Computed values

With PBEsol, we obtain for tetragonal Cl6 Cs1 K1 Sn2 (#123) a formation energy of -1.4 eV per atom. Calculations on a 2D slab of Hf2 Pt1 S5 Se1 with WC yield a hole mass (harmonic mean over directions) of 0.283 m_e.